First-principles data

Q: What does r2SCAN+SOC give for the point defect Ir$_{\mathrm{Ti}}$ in AlB2-type TiB$_{2}$ (sublattice concentration 1/8)?
A: The energy of substitution is 4.85 eV.

Q: What does HSE give for Al substituting for Pt (next to 3 Mg and 6 Sn) in MgPtSn (P-62m) (1 in 9) (remark: doubtful)?
A: The energy of substitution is 2.50 eV.

Q: What does r²SCAN give for the point defect V$_{\mathrm{As}}^{0}$ (site 4 of 4) in As4 Ga8 P1 Sb3 (Cm) (32-atom simulation cell, with respect to the elemental phases)?
A: The formation energy E$_{f}$ is 3.22 eV.

Task: estimate the LDA result for the point defect O$_{\mathrm{i}}^{0}$ in Co5 Ge1 (Cmmm) (36-atom simulation cell).
Answer: near-Fermi-level density of states (DOS, window half-width ≈ 0.4 eV) 1.316 states/eV per atom, spin polarization around the Fermi energy -39.27 %, total spin moment m$_{s}$ of the cell 36.44 μB and maximum spin magnetic moment on a single atom 1.504 μB

Q: What does AM05 give for the point defect Pt$_{\mathrm{Li}}$ (site 1 of 3) in Li7 O6 Ta1 (R3) (sublattice concentration 1/28) (remark: doubtful)?
A: The calculated largest gap near E$_{F}$ is 1.387 eV.

Q: What does MS-PBEl give for the point defect Sn$_{\mathrm{Bi}}$ in a sheet of Bi1 Cu1 Zn1 (sublattice concentration 1/8) (remark: doubtful: it includes the strain energy of another functional's geometry)?
A: The energy of substitution is 0.17 eV.

Task: estimate the r²SCAN result for the point defect V$_{\mathrm{Se}}^{0}$ (site 4 of 7) in Al4 Ba1 Se7 (Pc) (24-atom simulation cell, with respect to the elemental phases).
Answer: formation energy E$_{f}$ 3.14 eV

Task: estimate the PET-OMat-S (machine-learned potential) result for As1 B2 Ge2 P1 Si2 (P$\bar{4}$).
Answer: incompressibility 102 GPa

Task: estimate the GGA-PBEsol result for the (11-20) surface of Co2AgAl4 (R-3m) (4.2 Å film).
Answer: ⟨d$_{NN}$⟩ 2.412 Å, slab thickness d between the centres of the outermost atoms 3.038 Å and minimum interatomic distance 2.149 Å

Task: estimate the optPBE-vdW result for the point defect Sn$_{\mathrm{Se}}^{0}$ (next to 3 In and 1 Mg) in In4 Mg1 Se8 Sn1 (R3m) (28-atom simulation cell, with respect to the elemental phases) (remark: doubtful: it includes the strain energy of another functional's geometry).
Answer: formation energy E$_{f}$ 2.31 eV

Q: What does r²SCAN give for Cd4 Mg4 S4 Se3 Te1 (I4/mmm)?
A: The atomic volume is 21.3 Å^3/atom.

Task: estimate the r2SCAN+rVV10 result for Co2 Cs4 F2 S1 Se3 (Cm) (remark: doubtful).
Answer: electron effective mass m* 1.21 m0

Task: estimate the r²SCAN result for the point defect P$_{\mathrm{As}}$ in skutterudite IrAs$_{3}$ (sublattice concentration 1/24).
Answer: cell length a 8.495 Å, avg. dopant–NN distance (4 neighbors) 2.425 Å and volumetric strain based on volume per atom -0.659 %

Q: What does optPBE-vdW give for Pd1 Ta2 Te6 (C2/m)?
A: The near-Fermi-level density of states (DOS, window half-width ≈ 0.2 eV) is 0.292 states/eV per atom.

Task: estimate the r²SCAN result for Ge1 Sc2 Te1 (P6$_{3}$/mmc).
Answer: atomic volume 23.5 Å^3/atom

Task: estimate the GGA-PBEsol result for Gd1 K1 Te2 (R$\bar{3}$m).
Answer: formation energy per atom -1.40 eV atom⁻¹